formula  symmetry  system  functional  average DOS within approximately ±0.4 eV of the Fermi level [states/eV per atom]
Nb2Ta3Hf2C7  R-3m, #166  Si substitutional on C (Si_C) (next to 3 Nb and 3 Ta), 14.3% Si-doped  hybrid DFT (HSE06)  0.333